amorphous HfO2 deposited on GaP | r²SCAN with hybrid band edges (remark: a learned potential made the glass; this method failed its lab check) | electron barrier: 1.672 eV | hole barrier: 2.322 eV
Zn/GaP(110) | r²SCAN with HSE06 band edges (remark: this method failed a lab check: a barrier's change between two contacts on one III–V crystal; this method failed a lab check: a barrier's change between two nitrides or other such compounds on Si or Ge) | electron barrier: 1.42 eV | hole barrier: 0.82 eV
Ru2Si/Si(111), with Mo segregated at the interface | r²SCAN with HSE06 band edges (remark: this method failed its lab check) | electron barrier: 0.63 eV | hole barrier: 0.49 eV
I4/mmm In(001) on Pbca HfO2(010) | r²SCAN+rVV10 with HSE06 band edges (remark: this method failed a lab check: a barrier's change between two metals on one substrate) | electron barrier: 1.44 eV | hole barrier: 4.57 eV
LaCd(110) contact on RbNdO2(10-14) | r²SCAN+rVV10 with HSE06 band edges (remark: this method failed a lab check: a barrier's change between two metals on one substrate; 4f levels left out) | electron barrier: 0.52 eV | hole barrier: 4.27 eV
tellurium replacing silicon at the interface between TiSi(101) and Si(001), 1.69×10¹⁴ atoms/cm² | DFT-HSE06 (remark: a nearly equal site gives another shift; a lone dopant may differ; an idealized interface; the same calculation in r2SCAN failed its lab check) | electron barrier: 0.56 eV | hole barrier: 0.60 eV
Fm-3m ZrN(100) on I-42m Cu2HgGeS4(110) | r²SCAN+rVV10 with HSE06 band edges (remark: this method failed a lab check: a barrier's change between two metals on one substrate) | electron barrier: 0.51 eV | hole barrier: 0.58 eV
amorphous P0.9Al0.1O2.4 deposited on GaN | r²SCAN with hybrid band edges (remark: a learned potential made the glass; this method failed a lab check: barrier for electrons) | electron barrier: 5.166 eV